Formula & Symmetry & Functional & Shear modulus G [GPa] & Modulus of elasticity [GPa] & Poisson's ratio (μ) & Density [g/cm3] & Bulk modulus B [GPa] & Elastic anisotropy index Aᵁ \\
\hline
Y3MgRhPt2Zn2 & Amm2 & r2SCAN & 34.8 & 93.7 & 0.35 & 8.51 & 101 & 0.46 \\
ScZn$_6$Zr & Amm2 & r2SCAN & 28.9 & 79.2 & 0.37 & 6.84 & 100 & 3.5 \\
Fe$_{17}$O$_{18}$ & P$\bar{1}$ & r2SCAN+U & 64.4 & 171 & 0.33 & 5.67 & 165 & 0.09 \\
MgO$_6$SiTe & P$\bar{3}$1c & r2SCAN & 90.0 & 225 & 0.25 & 4.97 & 137 & 0.77 \\
Mn$_2$Sb$_2$Sr & P$\bar{3}$m1 & r2SCAN+rVV10 & 27.4 & 68.7 & 0.25 & 5.27 & 46.3 & 0.52 \\
CdIn$_4$Sb$_4$Se & R3m & r2SCAN+rVV10 & 20.8 & 54.3 & 0.31 & 5.64 & 46.5 & 0.71 \\
AsC$_2$SnZr$_4$ & P$\bar{6}$m2 & r2SCAN & 96.3 & 238 & 0.24 & 6.99 & 149 & 0.06 \\
B$_6$ScTi$_2$ & P6/mmm & r2SCAN & 250 & 555 & 0.11 & 4.22 & 234 & 0.13 \\
CaLaP$_2$Pd$_2$ & P$\bar{3}$m1 & r2SCAN & 43.0 & 112 & 0.30 & 6.14 & 90.7 & 0.55 \\
Mg2Ir3Ge2 & R-3m & r2SCAN & 59.3 & 158 & 0.33 & 11.6 & 148 & 1.6 \\
Au$_2$InMg$_2$Sr & P$\bar{3}$m1 & r2SCAN & 24.6 & 63.6 & 0.29 & 7.62 & 47.7 & 0.47 \\
Ag$_8$Au & I4/mmm & r2SCAN & 29.8 & 82.0 & 0.37 & 11.3 & 109 & 1.3 \\